Simulation summary

Task: estimate the r²SCAN+rVV10 result for LiAgAl2Te4 [Pm, #6].
Answer: magnetic moment 0.0 μB per atom

Task: estimate the r²SCAN+rVV10 result for Ag2CuPO4 [P21/m, #11].
Answer: magnetic moment 0.0 μB per atom

Task: estimate the PBE0 result for Cs2LaF5 [Pnma].
Answer: magnetic moment 0.0 μB per atom

Task: estimate the HSE06 result for VOF [P1].
Answer: magnetic moment 0.0 μB per atom

Task: estimate the r²SCAN+U result for V6(PO4)4(OH)3F [P1, #1].
Answer: magnetic moment 0.0 μB per atom

Q: What does r²SCAN give for TiReO4 [C2/m]?
A: The magnetic moment is 0.0 μB per atom.

Q: What does r²SCAN give for ZnGaAlO4 [P4122]?
A: The magnetic moment is 0.0 μB per atom.

Q: What does r²SCAN give for CdTh5S4 [R-3m, #166]?
A: The magnetic moment is 0.0 μB per atom.

Task: estimate the r²SCAN result for CoNiPd2 [P4/mmm, #123].
Answer: magnetic moment 0.9 μB per atom

Task: estimate the r²SCAN+rVV10 result for MnSi2Bi [P4/mmm, #123] (remark: the magnetic order is undecided).
Answer: magnetic moment 0.0 μB per atom

Task: estimate the r²SCAN result for TiPt6In [Fm-3m, #225].
Answer: magnetic moment 0.0 μB per atom

Q: What does r²SCAN give for VReOsGe [F-43m, #216]?
A: The magnetic moment is 0.0 μB per atom.

Task: estimate the r²SCAN+rVV10 result for SbO(AsO4) [C2/c, #15].
Answer: magnetic moment 0.0 μB per atom

Task: estimate the r²SCAN+rVV10 result for CdTe (cadmium telluride) [Pa-3, #205].
Answer: magnetic moment 0.0 μB per atom

Q: What does r²SCAN+U+rVV10 give for YCoTiI7 [C2/m, #12] (remark: the magnetic order is undecided)?
A: The magnetic moment is 0.1 μB per atom.

Q: What does r²SCAN give for Y4Fe3CoB4 [P-42m, #111] (remark: the magnetic order is undecided)?
A: The magnetic moment is 0.4 μB per atom.